Computed values

## TiN(111), with a full layer of NH in the places of the next N, surface N atom (bonded to 3 Ti, and to Al of the adsorbate; level with the adsorbate-free surface's top heavy atom) beside the adsorbed product of the step N-H* + AlMe3 → N-AlMe2* + CH4, coverage 1.08 per nm²
r2SCAN on r2SCAN+rVV10 geometries results
remark: an idealized termination; the product may have lower forms
Bader charge on N in the ground state: -1.72 e
Bader charge of N with the core hole (hole charge included): -1.46 e

## 4H-silicon carbide, nearest-neighbor P_C–Mg_Si pair, 4H polytype, charge +1, spin 1, on the quasi-cubic site of C and the quasi-cubic site of Si, about Cs symmetry, nucleus: C with 4 Si at 1.87 to 1.90 Å, 2.84 Å from the atom with the most spin, mean of 2 alike
r2SCAN on HSE06 geometries results
net unpaired spin inside the atomic Voronoi polyhedron: 0.078 electrons

## an In dangling bond (backed by two As and one O) near the interface of HfO2 on In-terminated InAs(001), 0.3 Å into the InAs from interface 1, the upper cation-terminated (001) face of InAs against HfO2, total charge 0, reaction: among the atoms of In• + HF, a step that breaks As-In and F-H and forms As-H
LC-ωPBE results
remark: one path at one site in one model; the start was held apart, and is no minimum; the path dips below its start; not checked against measurements
ΔE = E_final − E_initial: -0.65 eV

## amorphous ternary oxide containing indium and zinc in a mole ratio of 2 to 1, Zn atom (bonded to 5 O; 3.58 Å from the defect) at interstitial H (charge -1; as H on metal; nearest metals In at 1.9 Å, In at 1.9 Å, In at 2.5 Å, In at 3.1 Å and In at 3.4 Å)
LAK on r2SCAN geometries results
remark: such values missed their lab check; a learned potential made the glass; the structure isn't a minimum in HSE06; usually not the lowest form at this charge; includes a lasting rearrangement of the glass
C_Q(⁶⁷Zn): -17.5 MHz

## Rh(100) with an adlayer of B atoms, cell cross-section 1.16 nm^2
rev-vdW-DF2 results
remark: the surface itself rearranges; lies above a mixture of thinner and denser layers in rev-vdW-DF2
work function at an adsorbate density of 10.3 nm⁻²: 5.53 eV
q_Bader per adsorbate (average, 10.3 nm⁻²): 0.26 e

## reaction HfCpNCl2* + H* → HfCpNCl* + HCl* on Hf/N-terminated HfN(100)
harmonic transition-state theory on r2SCAN+rVV10//rev-vdW-DF2 results
remark: the same calculation in rev-vdW-DF2 missed its lab check on barriers; freeing the products takes more than this barrier; only an estimate, as no saddle converged; a reactant or product has no intact minimum
lg(k_f/s⁻¹) at 200 °C, site-normalised, unit coverages: -13.0
lg(k_f/s⁻¹) at 300 °C, site-normalised, unit coverages: -8.6
lg(k_f/s⁻¹) at 400 °C, site-normalised, unit coverages: -5.5

## calcium- and tin-codoped wurtzite GaN, with 8.33% and 8.33% of cation sites occupied, respectively, zero stress, one Ga40Ca4Sn4N48 SQS supercell, best unconstrained minimum-energy path found for switching 48 f.u.
r2SCAN+rVV10 results
V_TS per cation: 24.56 Å³
axial ratio c/a of the saddle-point configuration: 1.622
calculated band gap E_g (at the transition state): 1.5 eV

## H-covered diamond(111) with one H per top C site, ordered monolayer of the alkene C12H7F17 (C-H* + R-CH=CH2 → C-CH2CH2R*, R = 1H,1H,2H,2H-perfluorodecyl), 3.04 molecules/nm², 1 per cell
BEEF-vdW on rev-vdW-DF2 geometries results
remark: not checked against measurements
SAM formation energy per molecule vs the unfunctionalized surface and gas-phase precursor (negative if exothermic): -0.73 eV

## amorphous phase of ZrSiO4, reaction Si-O + NH3 → Si-NH2 + H-O of one molecule with one Si-O bond, one reaction site chosen for a low transition state: 1.64 Å bond, attacked Si 4-fold coordinated by O, leaving O linked to 1 Si and 2 Zr, making angles of 100° and 137° with the bond
PBE0-D3(BJ) on r2SCAN+rVV10 geometries results
remark: a learned potential made the glass
calculated Γ-point band gap of the cell before the molecule is introduced: 6.17 eV
calculated band gap E_g of the simulation cell (Γ point, pre-reactive complex): 6.06 eV
calculated band gap E_g at Γ for the transition structure: 6.18 eV
calculated Γ-point band gap of the product supercell: 6.15 eV

## Pd2Si (palladium silicide) (space group P-62m), unsupported 1.68-nm-thick nanosheet with (10-10) faces, made, 21 atomic planes, both surfaces ending in Pd 0.34 Å above the adjacent Si plane as cut
PBEsol on rescaled r2SCAN geometries results
Fermi-level DOS per atom: 0.205 states/(eV atom)

## the gas-phase protolysis SiH2Cl2 + CH3SH → SiH2ClSCH3 + HCl
transition-state theory with Eckart tunneling on PW6B95-D3(BJ)//ωB97X-D3(BJ) results
remark: the same calculation in ωB97M-V missed its lab check on rates; part of the path wasn't followed, so the barrier may be higher
base-10 logarithm of the limiting high-pressure rate constant k_∞ in cm³ molecule⁻¹ s⁻¹ at 100 °C: -27.2
base-10 logarithm of the limiting high-pressure rate constant k_∞ in cm³ molecule⁻¹ s⁻¹ at 200 °C: -24.5
base-10 logarithm of the limiting high-pressure rate constant k_∞ in cm³ molecule⁻¹ s⁻¹ at 300 °C: -22.6
base-10 logarithm of the limiting high-pressure rate constant k_∞ in cm³ molecule⁻¹ s⁻¹ at 400 °C: -21.3

## Si(100)-(2×1) passivated with one F per dimer atom (two per dimer), etch step (*Si)2(*SiF)SiF + F(g) → (*Si)2SiF2 + *SiF• (F• breaking the Si-Si dimer bond; biaxially strained by +2%), 1.23 nm^2 surface supercell
RPBE//r2SCAN+rVV10 results
remark: not checked against measurements
ΔE from the separated reactants to the product: -3.65 eV

## InGaZnO4 quenched into the amorphous state at 3 K ps⁻¹, O atom (neighbours Ga at 1.87 Å (which has 4 O), Ga at 1.88 Å (4 O), In at 2.21 Å (5 O)), no defects, quench #6, broadening = 1 eV, energy calibrated to expt. ZnO peak
r2SCAN with half a core hole results
remark: not checked against measurements; a learned potential made the glass
O K-edge absorption cross section at the 1st of 2 peaks: 1.01 Mb
σ_peak (O K-edge, 2nd of 2 peaks): 1.25 Mb

## the gas-phase protolysis PtF6 + CH3CH(CH3)OH → Pt(CH3CH(CH3)O)F5 + HF
PBE0-D3(BJ) on a saddle from the learned potential OrbMol-v2 results
remark: not checked against measurements; DFT didn't confirm this saddle; strong spin-orbit coupling is left out
electronic energy of the transition state for step 1 of 2 with respect to the separated reactants, triplet pathway: -36.2 kJ mol⁻¹

## AlN (aluminum nitride) (space group P63mc), Y substituting for Al at an undissociated basal screw dislocation, Burgers vector 1/3⟨11-20⟩, line along ⟨11-20⟩, core structure: shuffle set, in the middle of a six-membered ring, one defect per 12.4 Å of line
dielectric-dependent r2SCAN hybrid on r2SCAN geometries results
remark: the same calculation in r2SCAN missed its lab check in Si
binding energy to the dislocation in charge state 0 (positive = attractive): 2.17 eV

## β-Si3N4(0001) with F and NH coverages of 6.0 and 6.0 nm⁻², etch step (*N)2SiF2 + CF4(g) → (*N)SiF3 + *N(CF3) (CF4 breaking the Si-N back bond; once the site has reacted with 1 HF; the site also has a dative bond to *NH2), supercell cross-section 1.50 nm²
r2SCAN+rVV10 results
d(Si–F) of the new bond in the product: 1.64 Å
d(N–C) of the new bond in the product: 1.42 Å

## MoCl3 on Si-precovered (17.7 nm⁻²), Si-terminated Mo3Si(110), cell cross-section 1.35 nm^2
rev-vdW-DF2 results
remark: this method missed its lab check on clean surfaces; the surface itself rearranges; an adsorbed state may be short-lived; the search may have missed a lower arrangement of the layer
E_ad (negative = bound): -3.79 eV
shift in adsorption energy vs. the clean surface (positive if weaker): 0.43 eV

## HfO2 + 6.25 at.% Gd (cation basis), orthorhombic Pbca, antipolar, with 1.56% of O sites empty to balance the dopant charge, epitaxially strained to the (111) plane of the polar phase at 0% biaxial strain, in its own lowest-energy orientation, single Hf30Gd2O63 SQS
HSE06 on r2SCAN+rVV10 geometries results
remark: not checked against measurements; 4f levels left out
highest occupied electronic level measured from that of the polar Pca2_1 film, with energies lined up at the anions: -0.12 eV
E_CBM − E_CBM(polar Pca21 film), aligned at the anions: 0.56 eV

## diamond-cubic Ge (space group Fd-3m), Cr on Ge's site, charge -1, 3 unpaired electrons
r2SCAN + T-matrix results
remark: not checked against measurements; leaves out scattering by the defect's spin or reorientation
ν_res, lowest resonant scattering frequency of phonons, sharp or broad, from phase shifts: 1.1 THz

## CH3CCHC(CH3)O* → CH3C(O)CHCCH2* + H* on Al/Cu-terminated η2-CuAl(001) (axes b < c < a)
RPBE//rev-vdW-DF2 results
forward barrier E_a,fwd, referenced to the adsorbed reactant: 0.71 eV

## the second transition state in the aqueous oxidation of the Si-As bond of SiH2(OH)-AsH2 (a cluster model of arsenic-doped silicon) by H2O2 with F⁻, 3 further explicit waters, etchant at 1 mol/L, its parts already together, multistep oxidation; at this point: Si-As breaks
ωB97M-V/SMD//B3LYP-D4 results
Wiberg bond index of the Si–As bond to the leaving group: 0.27
q_IAO(central Si): 1.35 e
IAO partial charge of the leaving arsenic atom: -0.56 e

## gaseous SiF2(NH2), name: amidodifluorosilicon
G0W0@ωB97X-D3(BJ)//ωB97X-D3(BJ) results
remark: not checked against measurements
binding energy of occupied level 1 counted down from the HOMO, degenerate levels counted once: 9.1 eV
binding energy of occupied level 2 counted down from the HOMO, degenerate levels counted once: 11.3 eV
binding energy of occupied level 3 counted down from the HOMO, degenerate levels counted once: 12.0 eV
binding energy of occupied level 4 counted down from the HOMO, degenerate levels counted once: 15.4 eV
binding energy of occupied level 5 counted down from the HOMO, degenerate levels counted once: 15.5 eV
binding energy of occupied level 6 counted down from the HOMO, degenerate levels counted once: 15.8 eV

## solid Ni(C12H28NP2SeTe)2 (C12H28NP2SeTe has SMILES CC(C)P(=[Se])(N=P([Te-])(C(C)C)C(C)C)C(C)C), molecular crystal in the P-1 structure, primitive cell of 1 formula unit
r2SCAN+rVV10//rev-vdW-DF2 results
remark: the same calculation in rev-vdW-DF2 missed its lab check on differences between like compounds; melting and decomposition are ignored; a very soft mode may overstate the entropy and pressure
log₁₀(P_sat/Pa) at 300 °C: 0.3
log₁₀(P_sat/Pa) at 350 °C: 1.8

## amorphous ternary oxide containing gallium and zinc in a mole ratio of 5 to 1, O atom (bonded to 3 Ga; 4.00 Å from the defect) at interstitial H (charge -1; as a hydroxyl; nearest metals Ga at 2.3 Å, Ga at 2.4 Å, Ga at 2.6 Å, Zn at 2.7 Å and Ga at 3.1 Å)
r2SCAN meta-GGA results
remark: not checked against measurements; a learned potential made the glass; metals trap two of the electrons; without the cell's charged background, about 0.2 eV higher per unit of positive charge; with the core hole its sign may differ
O 1s XPS binding energy shift (initial-state approximation) referenced to the mean of all O sites in the defect-free film: 0.23 eV
defect-induced initial-state shift in the O 1s binding energy of the same atom: -0.35 eV

## the aqueous cleavage of the Si-Si bond of Si(OH)F-Si on an edge of a ten-atom cage cut from silicon and capped with H, as on a (100) face (a cluster model of silicon) by water (helped by NH3), 3 further explicit waters, etchant at 1 mol/L, associative path
PBE0-D3(BJ)/SMD//B3LYP-D4 results
remark: this method missed its lab check
activation free energy at 25 °C (largest rise from the reactants or any earlier minimum): 51.2 kJ mol⁻¹
log₁₀(k_TST/s⁻¹) per bond (25 °C, [etchant] = 1 M): 3.8

## gaseous SbCl2(NEtMe)⁻, doublet, anion of: dichloro(ethylmethylamido)antimony
ωB97X-D3(BJ) results
center-to-ligand Sb-Cl separation: 2.626 Å
internuclear separation R(Sb–N): 2.010 Å
angle Cl-Sb-Cl: 179 deg
smallest Cl–Sb–N bond angle: 89 deg
max. bond angle Cl-Sb-N: 90 deg

## amorphous mixed oxide of indium, gallium and zinc in the atomic proportions 2:3:1, Zn atom (bonded to 4 O and 1 H; to 5 O without the defect; 1.85 Å from the defect) at interstitial H (charge -1; as H on metal; nearest metals In at 1.8 Å, Zn at 1.9 Å, Ga at 2.3 Å, In at 2.6 Å and In at 3.5 Å)
r2SCAN meta-GGA results
remark: not checked against measurements; a learned potential made the glass; usually not the lowest form at this charge; includes a lasting rearrangement of the glass; without the cell's charged background, about 0.2 eV higher per unit of positive charge; with the core hole its sign may differ
Zn 1s XPS binding energy shift (initial-state approximation) referenced to the mean of all Zn sites in the defect-free film: 0.74 eV
defect-induced initial-state shift in the Zn 1s binding energy of the same atom: 0.23 eV

## amorphous HfOF2, reaction Hf(PMe3)* + 4 F* → Hf vacancy + HfF4(PMe3)(g) at a top Hf atom (originally bonded to 6 F), 1.39 nm² cell
rev-vdW-DF2//r2SCAN+rVV10 results
remark: not checked against measurements; one site of one small amorphous model
energy required for desorption of the etch product: 2.52 eV

## amorphous mixed oxide of indium, gallium and zinc in the atomic proportions 1:4:1, O atom (bonded to 2 Ga and 1 Zn at 1.87 to 1.93 Å), non-defective cell, melt-quench realization 3
LAK on r2SCAN geometries results
remark: such values missed their lab check; a learned potential made the glass; the sign means little, as η is near 1
NQCC C_Q for ¹⁷O: 4.21 MHz

## zinc-blende ZnS (space group F-43m), N on S's site, net spin 1 μB at charge 0 and 0 μB at charge -1
HISS results
configuration coordinate displacement ΔQ for the 0/-1 transition: 7.33 amu^½ Å
maximum ionic displacement between the 0 and -1 charge states: 0.80 Å

## monoclinic hafnium oxide, nearest-neighbor N_i–Si_Hf pair, charge +2, spin 1/2, about C1 symmetry, nucleus: O with 1 Si at 1.64 Å and 2 Hf at 2.08 to 2.15 Å, 2.68 Å from the atom with the most spin
HSE06 hybrid DFT results
spin-up minus spin-down p occupation in the atom's PAW sphere: 0.010 electrons

## O(2×2)/Ru(0001) surface with hcp-site O at 1/4 ML coverage, C atom (bonded to F, and to 3 Ru of the surface) of intact adsorbed CF, areal coverage of 0.99 per square nanometer
PBEsol ΔSCF on r2SCAN+rVV10 geometries results
remark: its lab check passed, but had no case like this; at best metastable, as a reacted form is lower
BE(C 1s) relative to the Fermi edge with single-line experimental calibration: 285.17 eV